Simulation summary

r2SCAN + T-matrix run on cubic boron nitride, substitutional Ta on the B site (Ta_B), charge state +2 (remark: not checked against measurements; the defect's scattering is probably a little low; a charged defect's resonance can depend on the cell's size) finished: lowest resonant phonon-scattering frequency (sharp or broad, from the scattering phase shifts) = 3.8 THz
ωB97M-V//ωB97X-D3(BJ) run on gas-phase dissociation Se(OiPr)2⁻ → Se(OiPr)⁻ + OiPr (remark: not checked against measurements) finished: dissociation energy at 0 K = 1.44 eV
r2SCAN + T-matrix and Boltzmann transport run on rutile SnO2 (P42/mnm), interstitial Ni, charge +2, 2 unpaired electrons, no free-carrier scattering, 1e20 defects/cm³ (remark: this method missed its lab check on dopants that give free carriers; the defect's scattering is probably a little low; leaves out scattering by the defect's spin or reorientation) finished: mean phonon-defect scattering rate from the force-constant change alone (1.5 THz) = 1.8 ns⁻¹, mean phonon-defect scattering rate from the force-constant change alone (2 THz) = 6.8 ns⁻¹, mean phonon-defect scattering rate from the force-constant change alone (3 THz) = 45 ns⁻¹, mean phonon-defect scattering rate from the force-constant change alone (4 THz) = 64 ns⁻¹, mean phonon-defect scattering rate from the force-constant change alone (6 THz) = 100 ns⁻¹, mean phonon-defect scattering rate from the force-constant change alone (8 THz) = 120 ns⁻¹
DFT-r2SCAN run on Cd on Al sites at the Σ9 (221)[11̄0] STGB in fcc Al, one Cd atom per 0.48 nm² of GB area, tension normal to the GB at 0 K, lateral lattice parameters fixed, 80-site bicrystal, minimum width 5.6 Å, GB spacing 14 Å, strain relative to the length of the clean bicrystal finished: distance between the Al-Al neighbours that the load stretches most (at the highest stress) = 4.31 Å, radius of the largest void, to the nearest nucleus (at the highest stress) = 2.5 Å, largest lateral slip between neighbouring atoms (at the highest stress) = 0.8 Å
HSE06 ΔSCF on r2SCAN geometries run on amorphous In-Ga-Zn oxide (In:Ga:Zn = 5:1:6), defect-free, quenched sample 6 (remark: such values missed their lab check; a learned potential made the glass) finished: change in the mean binding-energy difference O 1s less In 3d (relative to crystalline In2O3) = -0.01 eV, change in the mean binding-energy difference O 1s less Ga 2p (relative to crystalline β-Ga2O3) = -0.40 eV, change in the mean binding-energy difference O 1s less Zn 2p (relative to crystalline ZnO) = -0.37 eV
transition-state theory on r2SCAN+rVV10 run on GeSe glass, reaction Ge-Se + NH3 → Ge-NH2 + H-Se of one molecule with one Ge-Se bond, at one Ge–Se bond (2.43 Å) chosen for its low-lying transition state, where the attacked Ge has 2 Se and 2 Ge neighbors and the leaving Se has 2 Ge neighbors and a bond angle of 94° (remark: not checked against measurements; a learned potential made the glass; may be several orders of magnitude too high; the highest of 2 saddles; no tunnelling or back reaction) finished: log10 of the rate constant in s⁻¹ (once the molecule is beside the bond, 25 °C) = -8.9, log10 of the rate per bond in s⁻¹ (in equilibrium with the gas at 1 bar, 25 °C) = -11.5
r2SCAN+rVV10 run on (101̄4)-oriented MnCl₂ surface, top Mn atom (originally bonded to 5 Cl) carrying 1 dmpe (dmpe = 1,2-bis(dimethylphosphino)ethane), surface unit cell of 1.58 nm² finished: Bader charge of the Mn atom = 1.37 e, total Bader charge of the ligands = 0.25 e, outward displacement of the Mn atom = 0.26 Å, length of the Mn atom's shortest bond to the surface = 2.45 Å, number of the Mn atom's remaining bonds to the surface = 5
HSE06 at r2SCAN's lattice run on 4H-silicon carbide, substitutional Cl on the C site next to substitutional As on the Si site (Cl_C–As_Si), 4H polytype, charge +1, Cs symmetry, atom: the defect's Cl, with 3 Si and 1 As as neighbours finished: single-atom (Einstein) wavenumber (stiffest axis, with all other atoms held) = 305 cm-1
HSE06 on r2SCAN geometries run on Ga₂O₃ in the amorphous phase, Ga atom (bonded to 5 O; 3.42 Å from the defect) at interstitial H (charge -1; as H on metal; nearest metals Ga at 1.7 Å, Ga at 1.8 Å, Ga at 2.6 Å, Ga at 2.9 Å and Ga at 3.2 Å) (remark: such values missed their lab check; a learned potential made the glass; usually not the lowest form at this charge) finished: quadrupole coupling C_Q of ⁷¹Ga = 18.7 MHz
PBEsol on r2SCAN+rVV10 geometries run on coherent periodic TiO₂/GeO₂ multilayer in the anatase structure with (100)-oriented layers, 2 and 1 cation planes in turn, stress-free, space group Imma, the ideal anatase cell's axes (remark: not checked against measurements) finished: mean Born effective charge of O along a = -2.77 e, mean Born effective charge of O along b = -2.82 e, mean Born effective charge of O along c = -2.49 e
r2SCAN+rVV10//rev-vdW-DF2 run on overall reaction Ir(CH₂CHCH₂)(CO)₃ (g) + 9 H₂O (g) → Ir (s) + 6 CO₂ (g) + 23/2 H₂ (g) (remark: this method missed its lab check, putting depositions too far uphill) finished: electronic reaction energy = 3.05 eV, reaction free energy with each gas at 1 bar (200 °C) = -2.46 eV, reaction free energy with each gas at 1 bar (300 °C) = -3.20 eV, reaction free energy with each gas at 1 bar (400 °C) = -3.96 eV
RPBE on rescaled r2SCAN geometries run on hexagonal cadmium metal (P6₃/mmc), cleavage along the (101̄0) plane, fracture between adjacent planes of atoms initially 1.71 Å apart (remark: not checked against measurements; may depend on the slab's thickness) finished: relaxed work of separation (both faces together, in the 1×1 cell) = 0.566 J/m²
DFT-r2SCAN run on an O vacancy near the interface of SiO2 on 4H-SiC(1-100), 5.5 Å into the amorphous SiO2 from interface 1, at a site bonded to 2 Si (remark: one site in one model; shallow levels aren't counted) finished: stable charge with the Fermi level at the VBM of 4H-SiC = 2 e, stable charge with the Fermi level at the CBM of 4H-SiC = 0.00 e
r2SCAN+rVV10 on r2SCAN geometries run on Cu (Fm-3m), cleavage through a sheet of Ag on Cu sites in the (111) plane, 18.09 Ag per nm² or 1 per primitive cell of the plane, neutral cell, cut between atomic planes 2.06 Å apart (remark: the same calculation in r2SCAN missed its lab check) finished: change in the relaxed work of separation per Ag atom (its segregation energy from the crystal to the new surface, negative if it embrittles) = -0.35 eV, relative change in the relaxed work of separation (from the pure crystal's) = -26.9 %
harmonic transition-state theory on optB88-vdW//rev-vdW-DF2 run on elementary step BHOC(CH₃)(CHC(CH₃)(O))(ads) → acac(ads) + BH(ads) on the Rh(100) surface, acac: acetylacetonate (remark: the same calculation in rev-vdW-DF2 missed its lab check on barriers; a bond is so stretched that an adsorbate may be little more than its pieces; a lower path, on which other bonds change too, may exist; the barrier may be far too high, as the path may not begin at the reactant's lowest pose; further bonds break past the saddle) finished: log10 of the forward rate constant in s⁻¹ (200 °C) = 4.7, log10 of the forward rate constant in s⁻¹ (300 °C) = 6.3, log10 of the forward rate constant in s⁻¹ (400 °C) = 7.5
r2SCAN+rVV10 run on SnSSe on HfSe₂ with the S plane at the interface (S-Sn-Se upward), sliding from AbC AcB to AbC BaC stacking, site order bottom to top, uppercase = anion, coherently strained layers (remark: not checked against measurements) finished: interlayer binding energy (in AbC AcB stacking) = 16.31 meV/Å², sliding barrier (out of AbC AcB stacking) = 19.18 meV per unit cell, sliding barrier per area (out of AbC AcB stacking) = 1.582 meV/Å², sliding barrier (out of AbC BaC stacking) = 11.25 meV per unit cell, peak interlayer shear stress (out of AbC AcB stacking) = 352 MPa
r2SCAN+rVV10 run on hydroxylated α-Al₂O₃(11̄02) (4.1 terminal OH/nm², 4.1 bridging OH/nm²), gain peak (mostly the O-H stretch of hydrogen-bonded OH bonded to three Al; the highest in wavenumber of 3 such) in the infrared difference spectrum (after less before, reacting groups only, field normal to the surface, 20 cm-1 line width) of the step O-H* + SiMe3(NMe2) → O-SiMe3* + HNMe2, 1.2 nm² supercell (remark: such values missed their lab check in r2SCAN+rVV10; the product may have lower forms) finished: harmonic wavenumber = 2993 cm-1
HSE06 on r2SCAN+rVV10 geometries run on polar orthorhombic (Pca21) HfO₂ with Sr on 3.12% of the cation sites and compensating vacancies on 1.56% of the O sites, Hf₃₁SrO₆₃ SQS (one configuration), (001) film strained biaxially by +2%, collective polarization reversal, o-t-o path (remark: not checked against measurements; the tetragonal structure is no minimum here, so the path may pass by others) finished: switching barrier = 53.6 meV per formula unit
B3LYP-D4/C-PCM run on aqueous In(OH)F(H2O)-OIn(OH)2(H2O), before any attack on the bond shown by the dash finished: In-O distance (bond to the leaving group) = 2.131 Å
DFT-r2SCAN run on In at the (20-21)[1-210] symmetric tilt grain boundary in hcp Ru, one solute atom per 0.72 nm² (remark: not checked against measurements; the host has moments that may be an artifact) finished: free-surface segregation energy from a substitutional site in bulk Ru (negative if bound) (solute at its most stable site on either fracture surface) = -2.70 eV
r2SCAN+rVV10 run on polar orthorhombic (Pca21) Hf₀.₅Zr₀.₅O₂ with Ho on 18.8% of the cation sites and compensating vacancies on 4.69% of the O sites, relaxed lattice parameters and positions (zero stress), one Hf₁₃Zr₁₃Ho₆O₆₁ SQS, no configurational averaging (remark: the polar phase is strongly distorted; a more distorted form of the stress-free polar phase is lower) finished: volume per cation site = 34.42 Å³, mean polar displacement of the anions from their fluorite sites = 0.185 Å
DFT-HSE06 run on an O vacancy with added 2 H near the interface of orthorhombic Hf0.5Zr0.5O2(100) on amorphous SiO2, 1.9 Å into the amorphous SiO2 from interface 1 (remark: one site in one model; the defect moves or rebonds away from this site; a nearby site is lower; a lower state of another sort isn't counted; the passivant doesn't stay bonded at the defect; not checked against measurements) finished: binding energy (positive if bound) relative to 2 separate atoms of interstitial H 2.8 Å into the amorphous SiO2 (Fermi level at the VBM of orthorhombic Hf0.5Zr0.5O2) = 0.05 eV
PBEsol ΔSCF on r2SCAN+rVV10 geometries run on Si0.5Ge0.5(100)-(2×1), with one H on each dimer atom, Ti atom (in C9H21O3Ti; bonded to 3 O, and to Si of the surface) of the adsorbed product of the step Si-H* + Ti(OiPr)4 → Si-Ti(OiPr)3* + iPrOH, coverage 0.82 per nm² (remark: not checked against measurements; one random arrangement of the alloy; the product may have lower forms; less sure, as electrons probably drifted into a level that the hole pulls down; less sure for a transition metal in a compound) finished: core-level Ti 2p3/2 binding-energy shift (relative to Ti bonded to 4 O in gaseous Ti(OiPr)4) = -1.24 eV
r2SCAN+rVV10//rev-vdW-DF2 run on AlH3(N(CH3)3) adsorbed on Al/Sc-terminated Al3Sc(111) precovered with 2.5 Me-amd per nm², 2.03 nm² cell, Me-amd: N,N'-dimethylacetamidinate (remark: the same calculation in rev-vdW-DF2 missed its lab check on clean surfaces; the layer rearranges into a higher form than its reference, and a lower one may exist; it may split as it lands) finished: adsorption energy (negative if bound) = -1.09 eV